A surface Zr atom (bonded to 6 O, and to O of the adsorbate; 1.1 Å below the adsorbate-free surface's top heavy atom) beside the adsorbed product of the step O-Hf(NMe2)3* + H2O → O-Hf(NMe2)2(OH)* + HNMe2 (earlier: Hf(NMe2)4 binds at O-H and loses NMe2 as HNMe2) on hydroxylated (001) surface of monoclinic ZrO2 with 7.5 bridging OH groups per nm² (coverage 0.93 per nm²) was studied in r²SCAN on r²SCAN+rVV10 geometries (remark: the product may have lower forms), where its Q_Bader of Zr (ground state) equals 2.67 e and its Bader charge on Zr in the core-hole state, including the charge of the hole equals 2.72 e.